First-principles data

- V_Zn + 2H complex near the amorphous Al₂O₃/amorphous InGaZn₄O₇ interface, 2.4 Å from interface 1 on the amorphous InGaZn₄O₇ side: HSE06 (remark: one site in one model) total spin moment in charge state +1 1 Bohr magnetons, max. Hirshfeld spin per atom (O, q = +1) 0.82 Bohr magnetons
- reaction MoOF4(g) + 19/9 CH3CH(CH3)OH(g) → Mo(s) + 2 CH3C(CH3)O(g) + 1/3 CO2(g) + 4/9 H2O(g) + 4 HF(g): ωB97M(2) with measured sublimation enthalpies (remark: the same calculation in ωB97M-V missed its lab check) reaction enthalpy ΔH at T = 298 K 1.74 eV
- reaction Al(Me-amd)(C2H5)* → Al(Me-amd)* + C2H5* on Al-terminated θ-CuAl2(001), Me-amd: N,N'-dimethylacetamidinate: harmonic transition-state theory on RPBE//rev-vdW-DF2 base-10 logarithm of the forward reaction rate constant in s⁻¹ at 200 °C 1.7, base-10 logarithm of the forward reaction rate constant in s⁻¹ at 300 °C 3.5, base-10 logarithm of the forward reaction rate constant in s⁻¹ at 400 °C 4.9, log10 of the reverse rate constant in s⁻¹ at 300 °C, per site at unit coverages 6.9
- bare amorphous InGaZnO4, etch step *Zn + *OH + HBr(g) → *Zn-Br + H2O(g) (HBr turning OH into H2O, with its Br going to Zn; once the site has reacted with 1 HBr), 1.16 nm² cell: r2SCAN+rVV10 (remark: one patch of a glass that a learned potential made) ΔZPE of reaction (separated reactants → separated products) 0.05 eV
- gas-phase reaction VBr4 + NH3 → VBr3(NH2) + HBr: transition-state theory on PBE0-D3(BJ)//ωB97M-V (remark: not checked against measurements; the barrier from the reactants' complex may be much higher) log10 of the rate per molecule in s⁻¹ at a co-reactant partial pressure of 100 Pa and 200 °C -3.4, log10 of the rate per molecule in s⁻¹ at a co-reactant partial pressure of 100 Pa and 300 °C -2.3, log10 of the rate per molecule in s⁻¹ at a co-reactant partial pressure of 100 Pa and 400 °C -1.5
- La₆Ge₃I₅ in C2/m, monoclinic, relaxed using the r2SCAN functional, b the shortest axis and a the longest: r2SCAN + spin-orbit coupling (remark: without dispersion, so weakly bound layers or chains may lie too far apart) ρ×λ figure of merit (constant mean free path, from the isotropic average of the conductivity tensor) 72.5 ×10⁻¹⁶ Ω m²
- Si(001)-(2×1):H, reaction GeH2(g) + H* → GeH3* (insertion in a surface bond) at a surface Ge atom next to Ge, 2.36 nm² slab cell: r2SCAN+rVV10 formed Ge-Ge bond length in the final state (FS) 2.42 Å, new Ge-H bond length in the product 1.53 Å
- gaseous InMe(SiMe3), name: methyl(trimethylsilyl)indium: CCSD(T)//ωB97X-D3(BJ) (remark: not checked against measurements) vertical ionization energy 6.25 eV, first adiabatic ionization energy 5.41 eV, EA (vertical) 0.81 eV, adiabatic electron affinity 1.41 eV, anion VDE 1.74 eV
- aqueous Si–O cleavage in a borosilicate glass model (cluster SiF₃-OB(OH)₃⁻, etchant H₃PO₄), with 3 extra explicit water molecules and 1 M etchant, via an associative route: r2SCAN-D4/SMD//B3LYP-D4 (remark: this method missed its lab check) ΔG(INT3, adduct) vs. separated reactants at 25 °C -17.6 kJ/mol, G_rel of the 4th intermediate (adduct, 25 °C, separated reactants as reference) 4.1 kJ/mol, G_rel of the 5th TS (Si-O bond scission, T = 25 °C, referenced to separated reactants) 7.1 kJ/mol, G_rel of the product complex (25 °C, reference: infinitely separated reactants) -13.0 kJ/mol
- the gas-phase reaction HCN → CN + H: ωB97M-V//PBE0-D3(BJ) (remark: unsure, as CCSD(T) disagrees) molar reaction enthalpy at 298 K 552.4 kJ/mol
- 3C-SiC in F-43m, Mo on C's site: DD-RSH-CAM emission FWHM at 300 K for hole capture in charge state +1 0.40 eV
- a-Si₃N₄ slab terminated by NH₂ (4.3 nm⁻²) and NH (4.3 nm⁻²), reaction N-H* + Mo(NtBu)2(NMe2)2 → N-Mo(NtBu)2(NMe2)* + HNMe2 (Mo(NtBu)2(NMe2)2 = bis(tert-butylimido)bis(dimethylamido)molybdenum) at a full inhibitor layer of acetylacetone (enol) (bound by Hacac + NH2* → C5H7O2* + NH3; 3.4 per nm²), cell footprint 1.16 nm², gas pressure set to 10 Pa: transition-state theory on rev-vdW-DF2//r2SCAN+rVV10 (remark: not checked against measurements; crowded by its periodic images; from a constrained structure, not a true saddle; its edge-sharing tetrahedra may be unusually reactive; one patch of a glass that a learned potential made; the final products' energy is unknown; the slab has a lower form; with estimated vibrations) log10(r_net / s⁻¹) per site at 150 °C, competing reactions neglected -86.6, log10(r_net / s⁻¹) per site at 250 °C, competing reactions neglected -71.0, log10(r_net / s⁻¹) per site at 350 °C, competing reactions neglected -60.4
- gaseous Ag(O2CH), name: (formato)silver: ωB97M-V//ωB97X-D3(BJ) (remark: not checked against measurements) vertical ionization energy 9.74 eV, first adiabatic ionization energy 9.35 eV, EA (vertical) 1.04 eV, adiabatic electron affinity 1.22 eV, anion VDE 1.48 eV
- Hf₀.₅Zr₀.₅O₂ (polar orthorhombic Pca2₁) doped with Al on 12.5% of the cation sublattice and charge-balanced by vacancies on 3.12% of O sites, zero stress, one Hf₁₄Zr₁₄Al₄O₆₂ SQS supercell, coherent switching path through the t-phase: HSE06 on r2SCAN+rVV10 geometries (remark: not checked against measurements; the polar phase is strongly distorted; a more distorted form of the stress-free polar phase is lower; the tetragonal structure is distorted; the reversed state isn't stable) barrier for reaching the tetragonal structure 2.0 meV per formula unit
- FSG dielectric (SiOF) with [F] = 7 at.% (Si₃₆F₈O₆₈), reaction Si-O + NH3 → Si-NH2 + H-O of one molecule with one Si-O bond, mean of representative bonds, n = 3: r2SCAN on r2SCAN+rVV10 geometries (remark: the same calculation in r2SCAN+rVV10 missed its lab check on reaction energies; the glass is a bond-switching model) net reaction energy E_rxn (reference: molecule in vacuum and empty glass matrix, negative values favorable) 1.00 eV
- amorphous Ga-Zn oxide (Ga:Zn = 5:1), O atom (bonded to 3 Ga at 1.86 to 1.87 Å), defect-free, quenched sample 1: r2SCAN with semicore states (remark: such values missed their lab check; a learned potential made the glass) C_Q(¹⁷O) 5.84 MHz
- gas-phase dissociation SiMe3Cl → SiMe3 + Cl: ωB97M-V//ωB97X-D3(BJ) (remark: not checked against measurements) 0 K bond dissociation energy 5.15 eV
- reaction MgClI(g) + e⁻ → MgI(g) + Cl⁻(g): ωB97M-V//ωB97X-D3(BJ) (remark: not checked against measurements) 0 K thermochemical limit for the reaction 1.18 eV
- reaction 1/4 TiSi2(s) + SiH3Cl(g) → 3/2 Si(s) + 1/4 TiCl4(g) + 3/2 H2(g): optB88-vdW//rev-vdW-DF2 (remark: this method missed its lab check, putting depositions too far uphill) ΔE_elec of reaction -0.35 eV, Gibbs free energy change at 200 °C for gaseous reactants and products each at 1 bar -0.69 eV, Gibbs free energy change at 300 °C for gaseous reactants and products each at 1 bar -0.76 eV, Gibbs free energy change at 400 °C for gaseous reactants and products each at 1 bar -0.82 eV
- wurtzite GaN doped with 16.7% La on the cation sites, (0001) film, +1% biaxial strain, one Ga₄₀La₈N₄₈ SQS: r2SCAN+rVV10 (remark: not checked against measurements) unit-cell dimension a 3.346 Å, c lattice parameter 5.293 Å
- GeSi₃ in P4̄m2, tetragonal, copper-for-silicon substitution (Cu(Si)), ordered alloy, Wyckoff position 2g with 2 Si and 2 Ge neighbors at an average distance of 2.38 Å, chemical potentials of the pure elements: r2SCAN with HSE06 band edges (remark: not checked against measurements) midgap formation energy 2.29 eV, most stable charge state with the Fermi level at midgap -1 e
- gaseous RuO2F, name: fluorodioxoruthenium: CCSD(T)//ωB97X-D3(BJ) (remark: not checked against measurements) vertical ionization energy 10.86 eV, EA (vertical) 2.58 eV, adiabatic electron affinity 3.07 eV, anion VDE 3.15 eV
- HCO adsorbed on Al/Sc-terminated Al3Sc(111): optB88-vdW//rev-vdW-DF2 (remark: the same calculation in rev-vdW-DF2 missed its lab check) E_form (ref. CH₄(g), H₂O(g), H₂(g)) 0.82 eV
- tin ad-atom on a single freestanding sheet of 2H-phase MoSe₂: rev-vdW-DF2 (remark: not checked against measurements) charge-neutral formation energy, α-Sn reference 2.17 eV
- amorphous In₂O₃, O atom (of a hydroxyl; neighbours In at 2.24 Å (which has 6 O), In at 2.26 Å (6 O), In at 2.27 Å (6 O); H at 0.996 Å; 1.0 Å from the defect) at interstitial H (charge -1; as a hydroxyl; nearest metals In at 2.9 Å, In at 2.9 Å, In at 2.9 Å, In at 3.0 Å and In at 3.0 Å): HSE06 ΔSCF on r2SCAN geometries (remark: a learned potential made the glass; it may ionize in a larger cell; metals trap two of the electrons, and in HSE06 such forms are almost never as stable as charge +1; includes a lasting rearrangement of the glass; without the cell's charged background, about 0.2 eV higher per unit of positive charge) O 1s core-level binding energy shift relative to the O average in the defect-free film 1.77 eV
- AlCo in Pm3̄m, cubic, diffusion of interstitial carbon, CH₄/H₂ atmosphere at 1 bar per gas, treated as a dilute solid solution with no compound precipitation: r2SCAN + harmonic transition-state theory (remark: not checked against measurements; run without spin, though r2SCAN would give the crystal moments) common logarithm of the permeability coefficient in atoms per metre per second at 100 °C -45.4, common logarithm of the permeability coefficient in atoms per metre per second at 400 °C -12.8, common logarithm of the permeability coefficient in atoms per metre per second at 800 °C 2.6
- hafnium-doped wurtzite Al₀.₆₇Sc₀.₃₃N (6.25% of the cation sites) with 2.08% compensating cation vacancies, relaxed lattice parameters and positions (zero stress), one Al₂₈Sc₁₆Hf₃N₄₈ SQS, no configurational averaging: LDA (remark: the same calculation in r2SCAN+rVV10 missed its lab check) ε∞ perpendicular to c 5.59, electronic dielectric constant along [0001] 5.97
- amorphous In-Ga-Zn oxide (In:Ga:Zn = 3:1:2), O atom (bonded to 1 Ga and 3 Zn; 3.12 Å from the defect) at an O vacancy (charge 0; the missing O was bonded to 2 In, 1 Ga and 1 Zn; nearest metals Ga at 1.5 Å, In at 1.9 Å, Zn at 2.0 Å, In at 2.6 Å and Ga at 3.0 Å): LAK on r2SCAN geometries (remark: such values missed their lab check; a learned potential made the glass; the sign means little, as η is near 1) C_Q(¹⁷O) -2.76 MHz
- HCOOH* + F* → HCOO* + HF* on Ir(211): RPBE//rev-vdW-DF2 (remark: not checked against measurements) reaction energy for separately adsorbed reactants and products -0.40 eV
- 3-layer stack of BN in Ab Ca Ac stacking, stacking listed bottom to top, anions in uppercase: r2SCAN+rVV10 (remark: not checked against measurements) binding energy per interface between layers 20.68 meV Å⁻², electrostatic potential difference (vacuum above minus vacuum below) -119.6 mV, out-of-plane dipole moment per unit area P_2D (positive upward) -1.059 pC/m
- interstitial O in amorphous In-Zn oxide (In:Zn = 1:3), at a site where it rests at charge 0 as a peroxide ion, with O bonded to Zn at 1.98 Å, Zn at 2.04 Å, Zn at 2.42 Å, and O bonded to Zn at 1.98 Å, Zn at 2.04 Å: HSE06 (relaxed in HSE06) (remark: a learned potential made the glass; not checked against measurements, and a related check on crystals missed; the RPA puts such levels lower in energy; one site in one model) transition level (0/2-) below Ec 0.38 eV
- a 4-atom Zn cluster on monolayer WSe2, lowest flat-lying form: r2SCAN+rVV10 minimum intra-cluster Zn-Zn bond length 2.60 Å, d_min(Se_surf) 3.07 Å, overall charge state of the cluster from Bader charge analysis 0.26 e, net Hirshfeld spin moment of the cluster 0.0 Bohr magnetons, adhesion energy relative to the free cluster frozen in its supported geometry (positive = bound) 1.12 eV